Simulation summary

When AlInP2 (112) [P-4m2] [zincblende (110)] on top of AlGaAs2 (112) [P-4m2] [zincblende (110)], fit 2 is calculated with r²SCAN+rVV10, the work of separation is 1.93 J/m², the shortest distance across is 2.36 Å and the interface dipole is -0.08 eV.
When diamond (111) with an YAu overlayer is calculated with r2SCAN, the interface energy is 3.42 J/m².
We ran r2SCAN on SiGe (110) with a WGe2 overlayer and found that its interface energy is 1.06 J/m².
We ran r²SCAN+rVV10 with HSE06 band edges on the Ca3WO6 (10-1) [P21/c]/Ge3N4 (10-10) [P31c] heterointerface and found that its valence offset (film less substrate) is -2.18 eV and its conduction offset (film less substrate) is -1.38 eV.